r2SCAN run on ZnFe3Mn2 in P4/mmm, no. 123 finished: first-neighbor distance r(Fe–Fe) = 2.58 angstrom, first-neighbor distance r(Mn–Mn) = 2.58 angstrom, first-neighbor distance r(Zn–Zn) = 2.58 angstrom
r2SCAN run on SnYbLa in I4/mmm, no. 139 finished: N(EF) with SOC = 1.26 per eV per atom
r2SCAN run on Ga2NiCoY in I-4m2, no. 119 finished: plasma energy ħω_p = 3.91 eV, rms electron group velocity at EF = 4.19 ×10⁵ m/s, electrical resistivity times electron MFP = 14.1 ×10⁻¹⁶ Ω m², minimum plasma energy ħω_p = 3.79 eV, ħω_p (max) = 4.14 eV, ρλ product along the best axis = 13.2 ×10⁻¹⁶ Ω m²
r2SCAN run on Pt7ScSr2P3 in I-4m2, no. 119 finished: average partial charge on strontium by Bader partitioning = 1.42 e, average partial charge on scandium by Bader partitioning = 1.75 e, average partial charge on platinum by Bader partitioning = -0.58 e, average partial charge on phosphorus by Bader partitioning = -0.18 e